Simulation summary

DD-PBE0 on HSE06 geometries run on hafnon (hafnium silicate), defect pair of a silicon antisite on the hafnium site and fluorine replacing oxygen (Si(Hf)–F(O)), charge +2, spin 1/2, about C1 symmetry, nucleus: O with 2 Si at 1.71 to 1.77 Å and 1 Hf at 2.56 Å, 2.64 Å from the atom with the most spin finished: isotropic ¹⁷O HFCC = -10.9 MHz, anisotropic ¹⁷O hyperfine coupling constant b (A∥ = a + 2b) = -4.52 MHz, ¹⁷O quadrupole coupling constant = -6.65 MHz, site spin magnetisation (Voronoi-cell integration) = 0.024 electrons
DD-PBE0 on HSE06 geometries run on m-zirconia, defect pair of yttrium replacing zirconium and niobium replacing zirconium (Y(Zr)–Nb(Zr)), charge -1, spin 1/2, about C1 symmetry, nucleus: O with 1 Zr at 2.01 Å, 1 Nb at 2.03 Å and 1 Y at 2.29 Å, 2.03 Å from the atom with the most spin finished: isotropic ¹⁷O HFCC = 3.58 MHz, anisotropic ¹⁷O hyperfine coupling constant b (A∥ = a + 2b) = -4.05 MHz, ¹⁷O quadrupole coupling constant = -1.76 MHz, site spin magnetisation (Voronoi-cell integration) = 0.036 electrons